Computed values

Co2WSi2 (cobalt tungsten silicide) [I4/mmm] by DFT (r2SCAN) => average volume per atom 12.1 Å^3/atom
Ba2Au3Sn4As (barium gold tin arsenide) [P-4m2], neutral vacant barium site (VBa), 30-atom cell, from the pure elements by DFT-LDA (remark: doubtful: it includes the strain energy of another functional's geometry) => defect formation energy 4.35 eV
BaSi4O9 [P-6c2], Ir substituting for Si (4-fold site), 1 in 8 by MS1 => total magnetization of the cell 0.999 μ_B, maximum atom-resolved spin moment 0.561 μ_B
Mg2YAu2 intermetallic [I4/mmm], silver substituting for gold (AgAu), 1 in 10 by hybrid DFT (HSE06) => electronic density of states near the Fermi level (within about 0.4 eV) 0.453 states/eV per atom
MgScGa intermetallic [P63/mmc], (10-10) surface, 16.4 Å film by optB88-vdW (remark: doubtful: it includes the strain energy of another functional's geometry) => specific surface energy 1.59 J/m2
HfZrSSe3 [P-3m1], neutral S interstitial, 48-atom cell, from the pure elements by r2SCAN+rVV10+SOC (remark: doubtful: it includes the strain energy of another functional's geometry) => defect formation energy 1.03 eV
HoCuPb intermetallic [P63mc], (11-20) surface, 4.6 Å film by DFT (PBEsol) => spin polarization P close to the Fermi level -55.41 %, maximum atom-resolved spin moment 3.454 μ_B
K2CdN12 [C2/m], neutral K vacancy, 45-atom cell by DD-RSH-CAM (remark: doubtful) => total magnetization of the cell 1 μ_B